DFT results

compound & symmetry & functional & reflection dip wavelength λ_dip [nm] & reflectance R(λ_dip) [%] \\
\hline
ScPdIn5 & P4/mmm, No. 123 & r²SCAN & 440 & 55 \\
ferrite (Fe) & - & r²SCAN & 410 & 45 \\
K2Mg5Sn3 & I4/mmm & r²SCAN & 460 & 53 \\
TiTaNb2C4 & P2/m, No. 10 & r²SCAN & 490 & 33 \\